- Ti8PbSi3N4 (space group R-3m): r²SCAN formation energy -1.12 eV per atom
- ordered AgAl0.5Ga0.5S0.5Se1.5 (space group P1): BEEF-vdW hole mass (harmonic mean over directions) 0.392 m_e, median energy of the optical transitions 5.045 eV
- Fe3Al (space group Fm-3m), Ag substituting for Fe (next to 8 Fe), 1 in 24: AM05 (remark: doubtful) net spin moment of the cell 46.7 μB
- PtNb2S6, neutral sulfur vacancy (V_S) (site 1 of 3) in a sheet, supercell size: 27 atoms: r²SCAN density of states within about 0.4 eV of the Fermi level 0.254 states/eV per atom